At the ωB97X-D3(BJ) level, gaseous Y(NMe2)3⁻ (doublet, anion of: tris(dimethylamido)yttrium) shows a distance from the yttrium centre to a ligand nitrogen atom of 2.188 Å and a bond angle ∠(N–Y–N) of 107 degrees.